According to r2SCAN, Y$_{6}$WO$_{12}$ (R$\bar{3}$) (ε = +2.4% along [0001], all other strain components zero) (remark: without LO-TO splitting) has a highest-frequency Γ mode without LO–TO splitting of 774 cm-1.
According to BEEF-vdW, Sn$_{2}$GeSiAs$_{4}$ (I$\bar{4}$2m) has a N(E) within ~0.2 eV of E$_{F}$ of 0.447 states/eV per atom.
At the PET-OMat-S (machine-learned potential) level, MgPd$_{2}$In$_{3}$ (P6/mmm) (remark: without LO-TO splitting) shows a highest-frequency Γ mode without LO–TO splitting of 233 cm-1.
At the r2SCAN level, Bi$_{2}$ScAlO$_{6}$ (R3) (remark: without LO-TO splitting) shows a highest-frequency Γ mode without LO–TO splitting of 714 cm-1.
At the LDA level, Si$_{3}$Te$_{4}$ (R$\bar{3}$m) (remark: doubtful) shows a N(E) within ~0.2 eV of E$_{F}$ of 0.418 states/eV per atom.
At the MGGAC level, In$_{3}$P$_{2}$As (Imm2) shows a computed band gap of 1.5 eV.
At the PBEsol level, Ga$_{2}$In$_{3}$As$_{3}$Sb$_{2}$ (Imm2) shows a shear modulus (VRH average) of 26.22 GPa, a VRH Young's modulus of 67.55 GPa, a Poisson's ratio (Voigt–Reuss–Hill average) of 0.288, an empirically predicted hardness H$_{V}$ of 3.959 GPa, a polycrystalline longitudinal elastic wave velocity v$_{l}$ of 3.973 km/s and a v$_{t}$ (polycrystal) of 2.166 km/s.
According to vdW-DF3-opt1, Pb3Sn2S2Se3 (R3m) has an average volume per atom of 27 A^3/atom.